Q: What does r2SCAN+rVV10 give for trifluoroacetylacetone (enol) adsorbed on bare Ru(0001) (undissociated, 0.99 molecules/nm²)?
A: The net charge of the adsorbed species by Bader partitioning is -0.88 e and the work function shift upon adsorption is -0.28 eV.

Q: What does DD-PBE0 on HSE06 geometries give for a lead dopant on a silicon site in alpha-quartz silicon dioxide in P3221 (charge +1, spin 1/2, about C1 symmetry, nucleus: Si with 4 O at 1.60 to 1.64 Å, 3.79 Å from the atom with the most spin) (remark: HSE06, which gave the structure, may spread the hole too far)?
A: The spin density integrated over the atom's Voronoi cell is 0.000 electrons.

Q: What does ωB97M-V//ωB97X-D3(BJ) give for gaseous AsOI (name: iodooxoarsenic) (remark: not checked against measurements)?
A: The IE_v is 9.93 eV, the adiabatic ionisation potential (AIP) is 9.43 eV and the AEA is 2.00 eV.

Task: estimate the r2SCAN+rVV10 result for a shorted FeCAP made of (001)-oriented Pca21 Hf0.5Zr0.5O2 and V(110) electrodes (8 cation planes thick, ordered alloy, bcc V strained to fit the film, abrupt single-domain model, polarization counted from cubic fluorite, planes counted from the interface that the polarization points away from) (remark: not checked against measurements).
Answer: mean net Bader charge on the cations of cation layer 7 2.65 e and mean net Bader charge on the cations of cation layer 8 2.07 e

Task: estimate the transition-state theory on r2SCAN+rVV10 result for the reaction Mo(MeCp)(CO)2(NO) → O* + C8H7MoNO2* (Mo(MeCp)(CO)2(NO) = dicarbonyl(methylcyclopentadienyl)(nitrosyl)molybdenum) at a full inhibitor layer of acetylacetone (enol) (bound by Hacac → C5H7O2* + ½ H2; 2.7 per nm²) on pristine W(110) (surface cell area 1.48 nm², p = 10 Pa) (remark: not checked against measurements; a spectator ligand has slipped on or left its metal; from a constrained structure, not a true saddle; the top may be a constrained point on the way into the layer; with estimated vibrations).
Answer: log10 of the net rate per site in s⁻¹ at 150 °C, for this reaction in the absence of competing ones -7.5, log10 of the net rate per site in s⁻¹ at 250 °C, for this reaction in the absence of competing ones -7.0 and log10 of the net rate per site in s⁻¹ at 350 °C, for this reaction in the absence of competing ones -6.6

Task: estimate the RPBE result for rock-salt SnP in Fm-3m (remark: not checked against measurements).
Answer: ρ₀λ figure of merit in the constant-mean-free-path approximation 9.36 ×10⁻¹⁶ Ω m²

Q: What does DFT (r2SCAN) give for one additional Cl atom incorporated in an amorphous Ta36Si14N50 matrix (results from individual cells averaged) (remark: not checked against measurements; a most stable site has a host atom moved to another place, and a lower one may have been missed; the glass itself settled at a site, which makes this unsure; leaves out a cell with no converged saddle; a learned potential made the glass)?
A: The zero-point correction to the activation energy of diffusion is 0.01 eV.

Q: What does DFT (r2SCAN) give for a missing O atom near the interface of SiO2 with 4H-SiC(11-20) (4.0 Å into the amorphous SiO2 from interface 2, at a site bonded to 2 Si, Fermi level at the VBM of 4H-SiC, against O2 molecules) (remark: one site in one model; not checked against measurements)?
A: The formation energy of the defect with charge q = 0 is 5.83 eV.

Q: What does ωB97M-V without VV10//ωB97X-D3(BJ) give for gaseous SiH3(CH2Ph) (name: (benzyl)silane) (remark: not checked against measurements)?
A: The mean static electronic polarizability volume α′ is 16.5 Å^3.

Task: estimate the DFT (PBEsol) result for the band of the N-H stretch of weakly hydrogen-bonded NH bonded to three Al (2 modes per cell) at the reacting site before the step N-H* + SiMe3(NMe2) → N-SiMe3* + HNMe2 on AlN(10-10) with NH2 and H coadsorbed one per site on all first-layer Al and N atoms respectively (cell area 0.9 nm²) (remark: not checked against measurements; rough, from few k-points).
Answer: sum of the two in-plane components of the infrared intensity per cell 570 km/mol

Task: estimate the harmonic transition-state theory on r2SCAN+rVV10//rev-vdW-DF2 result for the surface dissociation step CH3CH* + * → CH3C* + H* on Ni/Si-terminated NiSi(111) (remark: the same calculation in rev-vdW-DF2 missed its lab check on barriers).
Answer: 200 °C forward rate constant, log10(k/s⁻¹) 1.9, 300 °C forward rate constant, log10(k/s⁻¹) 3.9, 400 °C forward rate constant, log10(k/s⁻¹) 5.4 and base-10 logarithm of the per-site reverse rate constant in s⁻¹ at 300 °C and unit coverages 2.7

Q: What does DFT (r2SCAN) give for skutterudite LaOs4P12 (after r2SCAN structural relaxation)?
A: The ballistic-limit conductance per cross-sectional area, current crossing the (001) plane is 0.167 ×10¹⁵ S/m², the ballistic-limit conductance per cross-sectional area, current crossing the (110) plane is 0.173 ×10¹⁵ S/m² and the ballistic-limit conductance per cross-sectional area, current crossing the (111) plane is 0.177 ×10¹⁵ S/m².